- Y3CoZn2 (space group No. 123), under 2 GPa: PBEsol change in volume -2.507 %
- Ge9Sn (space group No. 82): PET-OMAD-S (machine-learned potential) bulk modulus 60 GPa
- RbIn2TiCl6 (space group No. 146), under biaxial strain of +1.5% in the (0001) plane: PBEsol theoretical band gap 0.00 eV
- inverse perovskite Sc3InN, biaxially strained by +2.4% in the (111) plane, cell otherwise fixed: PBEsol density of states within about 0.2 eV of the Fermi level 0.496 states/eV per atom, energy relative to the unstrained cell 16.39 meV/atom, mean in-plane stress, positive in tension 6.173 GPa
- Fe8Co (space group No. 139): PET-OMat-S (machine-learned potential) (remark: without LO-TO splitting) highest zone-center phonon 298 cm-1
- ZrTiIr4Cu2 (space group No. 123), under biaxial strain of -1% in the (100) plane: PBEsol volume 14.0 Å³/atom
- Ti3NbFe (space group No. 12): LDA density of states within about 0.2 eV of the Fermi level 1.057 states/eV per atom
- Hf2ZrNbS8 (space group P3m1), at 8 GPa: optB88-vdW density of states within about 0.4 eV of the Fermi level 0.243 states/eV per atom
- V4C2SnPb (space group P-6m2): MACE-MPA-0 (machine-learned potential) elastic constant C44 28.60 GPa, Poisson's ratio (Hill average) 0.318, longitudinal speed of sound in a polycrystal 4.826 km/s, transverse speed of sound in a polycrystal 2.492 km/s, elastic Debye temperature 344.2 K
- Ti5TaSiC3 (space group No. 156): PBEsol reflectance at 589 nm 50.99 %, refractive index at 589 nm 3.182, extinction coefficient at 589 nm 2.912, refractive index at 193 nm 1.577, extinction coefficient at 193 nm 2.375
- Cd2Pb2Se3Te (space group No. 156): PBE0 theoretical smallest direct gap 1.955 eV, median energy of the optical transitions 5.304 eV
- CuTlSe2 (space group No. 115): MACE-MPA-0 (machine-learned potential) shear modulus (Hill average) 11.03 GPa, Young's modulus (Hill average) 30.44 GPa, elastic constant C11 63.47 GPa, elastic constant C12 26.68 GPa, elastic constant C13 36.95 GPa, elastic constant C33 52.63 GPa